Calculations on a neutral Cr vacancy in Cr3Fe3Ge2 [P-6m2] (24-atom cell, from the pure elements) with PBE (remark: doubtful) yield a formation energy of 0.87 eV.